{"compound": "amorphous In-Zn oxide (In:Zn = 1:5)", "system": "metal with a share of the trapped electrons at interstitial H (charge -1; with two electrons trapped on metals)", "method": "LAK ΔSCF on r2SCAN geometries", "remark": "not checked against measurements; a learned potential made the glass; without the cell's charged background, about 0.2 eV higher per unit of positive charge; most sites may ionize in a larger cell; some sites include a lasting rearrangement of the glass; most sites are probably less stable than at charge +1", "core-level Zn 2p binding-energy shift (relative to its element's mean in the defect-free film, mean over 30 sites where that is Zn) [eV]": -0.05, "core-level Zn 2p binding-energy shift (relative to its element's mean in the defect-free film, lowest of 30 sites where that is Zn) [eV]": -0.59, "core-level Zn 2p binding-energy shift (relative to its element's mean in the defect-free film, highest of 30 sites where that is Zn) [eV]": 0.70, "core-level Zn 2p binding-energy shift (relative to its element's mean in the defect-free film, mean over the 6 sites where it's bonded to 2 O) [eV]": 0.36, "core-level Zn 2p binding-energy shift (relative to its element's mean in the defect-free film, mean over the 24 sites where it's bonded to 3 O) [eV]": -0.15}
{"compound": "H-terminated Si0.5Ge0.5(100)-(2×1) with one H per dimer atom", "system": "etch step (*Si)GeF3 + HF(g) → *SiH + GeF4(g) (HF breaking the last Ge-Si back bond; once the site has reacted with 2 HF), at the Ge that starts bonded to F at 1.73, F at 1.75, F at 1.75 and Si at 2.39 Å, whose 2.39 Å bond breaks, 1.22 nm² cell", "method": "HSE06-D3(BJ)//r2SCAN+rVV10", "remark": "r2SCAN+rVV10 missed its lab check on barriers; may include the relief of strain in an etched pit; one random arrangement of the alloy", "reverse barrier (from the adsorbed products) [eV]": 1.95}
{"compound": "a-InGaZnO4 cooled at a rate of 3 × 10¹² K/s", "system": "O atom (neighbours Ga at 1.85 Å (which has 5 O), Zn at 2.15 Å (4 O), In at 2.23 Å (6 O), In at 2.25 Å (5 O); 2.44 Å from the defect) at an O vacancy (charge +2; the missing O was bonded to 2 In and 1 Ga; nearest metals Ga at 2.3 Å, In at 2.5 Å, Zn at 2.6 Å, In at 2.9 Å and Zn at 3.2 Å), 1 eV broadening, energy scale calibrated to ZnO's measured peak", "method": "LAK with a full core hole on r2SCAN geometries", "remark": "such values missed their lab check; a learned potential made the glass; includes a lasting rearrangement of the glass", "onset of the O K-edge absorption (where the cross-section reaches 0.25 Mb) [eV]": 531.83, "centroid of the O K-edge absorption (over 528 to 548 eV) [eV]": 538.47, "peak energy of the O K-edge absorption (1st of 3 peaks) [eV]": 533.6, "peak energy of the O K-edge absorption (2nd of 3 peaks) [eV]": 538.2, "peak energy of the O K-edge absorption (3rd of 3 peaks) [eV]": 543.8}
{"compound": "OsAl", "space_group": "Pm-3m", "system": "suspended (100)-oriented film, 1.95 nm in thickness,, 13 atomic layers, both faces Al-terminated", "method": "PBEsol + non-self-consistent spin-orbit coupling on rescaled r2SCAN geometries", "density of states at the Fermi level [states/(eV atom)]": 0.560}